DFT results

Crystal	Case	Theory	Remark	Result
bare β-Ga2O3 (010) surface	surface Ga atom (bonded to 3 O, and to Cl of the adsorbate; 0.1 Å above the adsorbate-free surface's top heavy atom; Ga-O 1.77 to 1.91 Å, Ga-adsorbate Cl 2.31 Å; one of 2 alike) beside reacted HfCl4 (split into Cl3Hf (on Ga and O) and Cl (on Ga)), coverage = 0.73/nm2	PBEsol ΔSCF on r2SCAN+rVV10 geometries	its lab check passed, but had no case like this; the surface is metastable, as it has a lower form; other products may be lower	Ga 2p3/2 core-level shift with respect to the substrate line 0.14 eV
clean (10-10) surface of GaN	surface Ga atom (bonded to 3 N, and to O of the adsorbate; 0.1 Å below the adsorbate-free surface's top heavy atom; one of 5 alike) beside reacted W(CO)6 (split into C6O5W (on Ga and N) and O (on Ga)), coverage = 1.01/nm2	PBEsol ΔSCF on r2SCAN+rVV10 geometries	its lab check passed, but had no case like this; other products may be lower	Ga 2p3/2 core-level shift with respect to the substrate line 0.47 eV
clean (110) surface of GaAs	surface Ga atom (bonded to 3 As, and to N of the adsorbate; 0.2 Å below the adsorbate-free surface's top heavy atom; one of 2 alike) beside intact adsorbed Sn(NMe2)4, coverage = 0.74/nm2	HSE06 ΔSCF on r2SCAN+rVV10 geometries	its lab check passed, but had no case like this; partly dissociated, with a bond stretched by over 18%	Ga 2p3/2 core-level shift with respect to the substrate line -0.06 eV
bare β-Si3N4 (0001) surface	Ga atom (in C2H5Ga; bonded to C, and to 3 N of the surface) of reacted GaEt3 (split into C2H5Ga (on N) and 2 × C2H5 (on Si)), coverage = 0.67/nm2	PBEsol ΔSCF on r2SCAN+rVV10 geometries	not checked against measurements; the surface is metastable, as it has a lower form; other products may be lower	Ga 2p3/2 core-level binding-energy shift relative to Ga bonded to 3 C in gaseous GaEt3 0.16 eV
AlN(0001) with 3/4 ML of F (1 ML = one per top-layer Al atom)	Ga atom (bonded to 3 C, and to F of the surface) of intact adsorbed GaMe3, coverage = 1.00/nm2	r2SCAN ΔSCF on r2SCAN+rVV10 geometries	not checked against measurements; the slab has an unscreened polarization field; at best metastable, as a reacted form is lower; a bond of the surface opens	Ga 2p3/2 CLS (ref. Ga bound to 3 C in GaMe3 gas) 0.59 eV; Ga 2p3/2 ΔE_i, initial-state part, relative to Ga bonded to 3 C in gaseous TMGa 1.65 eV; ΔE_FS, final-state Ga 2p3/2 shift relative to Ga with 3 C neighbors in free Ga(CH3)3 -1.06 eV
hydroxyl-covered wurtzite-type ZnO(0001) bearing 5.6 bridge-bonded OH groups per square nanometer	Ga atom (in CH3Ga; bonded to C, and to 3 O of the surface) of the adsorbed product of the step O-H* + O-GaMe2* → (O)2GaMe* + CH4 (earlier: GaMe3 binds at O-H and loses Me as CH4), coverage = 0.92/nm2	HSE06 ΔSCF on r2SCAN+rVV10 geometries	not checked against measurements; the slab has an unscreened polarization field; the product may have lower forms	Ga 2p3/2 CLS (ref. Ga bound to 3 C in GaMe3 gas) -3.24 eV
hydrogen-passivated Ge(100)-2×1 surface with a single H on every dimer atom	Ga atom (in C2H6Ga; bonded to 2 C, and to Ge of the surface) of reacted GaMe3 (split into C2H6Ga (on Ge) and CH3 (on Ge)), coverage = 0.78/nm2	PBEsol ΔSCF on r2SCAN+rVV10 geometries	not checked against measurements; other products may be lower	Ga 2p3/2 CLS (ref. Ga bound to 3 C in GaMe3 gas) -1.31 eV